Calculated properties

With r2SCAN+D3(BJ), we obtain for a sheet of Al2B4N5P [R3] (2 layers) a cleavage energy E_cl of 0.53 J/m2. Calculations on PbSn4Se5 [#12] with MACE-MPA-0 (machine-learned potential) yield a lowest Γ-point phonon frequency excluding acoustic modes (imaginary reported as negative) of 33.40 cm^-1. Calculations on a N_O center (site 1 of 4) in MoInO4 [#14] (1 in 32) with DFT-PBEsol yield a total spin moment m_s of the cell of 7 μB and a largest local spin magnetic moment μ_spin of 0.606 μB. Calculations on S substituting for O in PNO [Cc] (1 in 12) with HSEsol yield a calculated largest spacing between adjacent energy levels near the Fermi level of 6.124 eV and a calculated energy of the lowest unoccupied state relative to the highest occupied state of 6.124 eV. With vdW-DF-C09, we obtain for KAu3Sn3 [#59] a calculated energy band gap of 0.00 eV. Calculations on CoCN2 [#194] with DFT-r2SCAN yield a DOS within ~0.4 eV of E_F of 0.337 states/eV per atom. Calculations on a (110)-oriented Ta3NbMo2 surface [#123] (6.8 Å film) with r2SCAN+SOC yield a work function Φ of 4.70 eV. With DFT-r2SCAN, we obtain for Y2PdAuAl4 [#38] an a of 6.830 Å, a unit-cell parameter b of 4.363 Å and a c lattice constant of 10.26 Å. With DFT-PBEsol, we obtain for Sn substituting for In in InAlPAs [Pmn21] (25% Sn) a calculated largest spacing between adjacent energy levels near the Fermi level of 0.694 eV and a calculated energy of the lowest unoccupied state relative to the highest occupied state of 0.000 eV. Calculations on a neutral V_Sr center in SrAg2GaSn [#44] (25-atom cell, from the pure elements) with DFT-r2SCAN yield a formation energy of 3.04 eV. With PET-OMAD-S (machine-learned potential), we obtain for a (100)-oriented LaPt2Ge surface [#62] (11.4 Å film) a surface energy of 1.22 J/m2. Calculations on Ba2MgAsSb [#36] with DFT-HSE06 yield a cell volume per atom of 35.3 Å³ per atom.